Computed values

Q: What does r²SCAN give for wurtzite AlN doped with 33.3% Y on the cation sites ((0001) epitaxial film, 0% biaxial strain, alloy modeled by one Al$_{32}$Y$_{16}$N$_{48}$ SQS) (remark: not checked against measurements)?
A: The open-circuit LA velocity along c, v$_L$^D is 8.01 km/s.

Q: What does scalar-relativistic PBE0 give for a free pair of neutral cesium and hafnium atoms (lowest electronic state found, relative to the separated-atom limit) (remark: not checked against measurements; lacks spin-orbit coupling, which matters here)?
A: The potential energy of interaction with the atoms 2 Å apart is 7.047 eV, the potential energy of interaction with the atoms 2.2 Å apart is 3.212 eV, the potential energy of interaction with the atoms 2.4 Å apart is 1.364 eV, the potential energy of interaction with the atoms 2.6 Å apart is 0.443 eV, the potential energy of interaction with the atoms 2.8 Å apart is -0.038 eV and the potential energy of interaction with the atoms 3 Å apart is -0.286 eV.

Task: estimate the ωB97M-V//ωB97X-D3(BJ) result for gaseous Ru(iPrCp)2 (name: bis(isopropylcyclopentadienyl)ruthenium).
Answer: Ru 4d contribution to the orbital from which the electron is removed in vertical ionisation 85 %, C 2p contribution to the orbital from which the electron is removed in vertical ionisation 14 % and r$_{rms}$ of the orbital vacated on vertical ionisation 1.4 Å

Q: What does a collision-limit estimate on CCSD(T)//PBE0-D3(BJ) give for the gas-phase reaction AlH2 → AlH + H (remark: not checked against measurements)?
A: The maximum possible log10 k∞ at 200 °C, k∞ in s⁻¹ is -6.8, the maximum possible log10 k∞ at 300 °C, k∞ in s⁻¹ is -2.9 and the maximum possible log10 k∞ at 400 °C, k∞ in s⁻¹ is -0.2.

Q: What does optB88-vdW//rev-vdW-DF2 give for CH$_3$N(CH$_2$)CH$_3$ adsorbed on Al$_3$Sc(111) exposing both Al and Sc atoms (remark: the same calculation in rev-vdW-DF2 missed its lab check)?
A: The formation energy (gas-phase references: CH$_4$, NH$_3$, H$_2$) is 1.96 eV.

Q: What does transition-state theory on optB88-vdW//r2SCAN+rVV10 give for bis(ethylcyclopentadienyl)ruthenium adsorbed on a full inhibitor layer of trimethoxy(phenyl)silane (bound by SiPh(OMe)3 + H* → SiC8H11O2* + CH4O; 2.1 per nm²), less one molecule per cell, on a-SiO$_2$ (4.1 OH/nm²) (1.45 nm² surface unit cell, gas-phase pressure of 10 Pa) (remark: not checked against measurements; one patch of a glass that a learned potential made; the reference layer relaxed to a lower form; the slab has a lower form; with estimated vibrations)?
A: The log10 θ$_{eq}$ of the intact molecule at 250 °C, neglecting reactions is -2.9.

Q: What does ωB97M-V//ωB97X-D3(BJ) give for the gas-phase dissociative ionization e⁻ + Ru(EtCp)Me → Ru(EtCp) + CH3⁺ + 2 e⁻ (remark: not checked against measurements)?
A: The thermodynamic threshold (T = 0 K) is 12.70 eV.

Task: estimate the RPBE//rev-vdW-DF2 result for the reaction SiF$_3$N(CH$_3$)$_2$(a) → SiF$_2$N(CH$_3$)$_2$(a) + F(a) on RhSi(011) in the MnP structure with Si termination (axes b < a < c) (remark: not checked against measurements).
Answer: reaction energy at infinite separation of the adsorbed species -1.23 eV

Q: What does RPBE//r2SCAN+rVV10 give for the etch step *Ga + *OH + HCl(g) + H2O(g) → *Ga-Cl + H2O(g) + H2O(g) (HCl turning OH into H2O, with H2O as the proton's relay) on GaN(10-10), with one OH on each top Ga and one H on each top N (0.99 nm² cell) (remark: not checked against measurements)?
A: The coadsorption energy E$_{coads}$ of both reactant molecules (negative = bound) is -0.23 eV, the relative energy of the separated products (separated reactants = 0) is -0.46 eV, the energy change on forming the adsorbed products from the separated reactants is -0.65 eV and the energy to remove the two co-adsorbed product molecules to the gas phase is 0.19 eV.

Task: estimate the r2SCAN-D4//ωB97X-D3(BJ) result for the gas-phase dissociation InCl3(NMe3) → InCl2(NMe3) + Cl (remark: not checked against measurements).
Answer: bond dissociation energy D_0 4.00 eV

Task: estimate the PBE0-D3(BJ)//ωB97X-D3(BJ) result for the reactant complex of the gas-phase reaction Si(CH3)2(N(CH3)2)2 + Si(OH)(OSiH3)3 → Si(CH3)2(N(CH3)2)(OSi(OSiH3)3) + HN(CH3)2 (singlet; second reactant: a molecular model of a lone silanol; surface modeled: silica) (remark: not checked against measurements).
Answer: ΔH_298 with respect to the isolated reactants -53.8 kJ mol⁻¹

Task: estimate the r²SCAN result for one impact of a neutral 6.8 eV Xe atom on bare Pt(111) (incident at 30° from the normal, on a line that passes 0.39 Å from Pt at the top and 0.99 Å from Pt 2.3 Å below the top, slab at 0 K, at the moment of the greatest force on the projectile) (remark: not checked against measurements; one trajectory, not a mean).
Answer: P.E. w.r.t. the resting slab and a non-interacting projectile 4.29 eV